First-principles data

Within rev-vdW-DF2 on r²SCAN+rVV10 geometries, a lone NH3 molecule on free-standing monolayer h-BN with a 13-atom three-ring hole centred on one B, each of its 9 rim atoms carrying one H (remark: r2SCAN+rVV10 missed its lab check on the few such cases measured; partly strain, at r2SCAN+rVV10's lattice constant) is found to have a translocation barrier measured from the physisorption minimum of 0.048 eV.